Computed values

formula  theory  remark  defect segregation energy with respect to bulk Al3Sc (negative = bound) [eV]
diffusion of the pair of substitutional P and a vacancy on Al sites along the Σ3 (112)[1-10] symmetric tilt grain boundary in L12 Al3Sc  DFT-PBEsol  not checked against measurements  -1.42